{"compound": "AlH2(iPr-amd) adsorbed on Al-terminated θ-CuAl2(001)", "system": "iPr-amd: N,N'-diisopropylacetamidinate", "method": "r2SCAN+rVV10//rev-vdW-DF2", "remark": "the same calculation in rev-vdW-DF2 missed its lab check on binding energies", "harmonic free energy of adsorption at 10 Pa (300 °C) [eV]": -0.19, "harmonic free energy of adsorption at 10 Pa (400 °C) [eV]": 0.16}